Computed values

Calculations on Cd2Hg2S3Te (Pm) with DFT (PBEsol) yield a formation energy of -0.36 eV per atom.

Calculations on NiV (#221) with r2SCAN meta-GGA (remark: doubtful) yield a volume of 12.4 Å³ per atom.